Computed values

Task: estimate the PBEsol result for Zr₄Zn₂O (C2/m).
Answer: phonon contribution to the resistivity at room temperature along the best-conducting axis 51.71 μΩ cm, electrical resistivity anisotropy ratio (max/min) 2.79, phonon-limited electrical resistivity at 77 K from the Ziman formula 14.48 μΩ cm, phonon-limited (1/ρ)(dρ/dT) at room temperature 0.360 % per K, electron momentum relaxation time at room temperature (Drude model) 4.8 fs and plasma frequency (PBEsol) 3.46 eV

Q: What does PBEsol give for Sc3Ru3BP2 (P-62m)?
A: The phonon contribution to the resistivity at room temperature along the best-conducting axis is 14.63 μΩ cm, the electrical resistivity anisotropy ratio (max/min) is 9.06, the phonon-limited electrical resistivity at 77 K from the Ziman formula is 3.66 μΩ cm, the phonon-limited (1/ρ)(dρ/dT) at room temperature is 0.404 % per K, the electron momentum relaxation time at room temperature (Drude model) is 18.0 fs and the plasma frequency (PBEsol) is 2.75 eV.

Q: What does r2SCAN give for Mg5Ga2 (Ibam)?
A: The phonon contribution to the resistivity at room temperature along the best-conducting axis is 15.59 μΩ cm.

Task: estimate the PBEsol result for ScNi₂Si₂ (I4/mmm).
Answer: phonon contribution to the resistivity at room temperature along the best-conducting axis 10.54 μΩ cm, electrical resistivity anisotropy ratio (max/min) 1.86, phonon-limited electrical resistivity at 77 K from the Ziman formula 1.93 μΩ cm, phonon-limited (1/ρ)(dρ/dT) at room temperature 0.386 % per K, electron momentum relaxation time at room temperature (Drude model) 12.6 fs and plasma frequency (PBEsol) 5.06 eV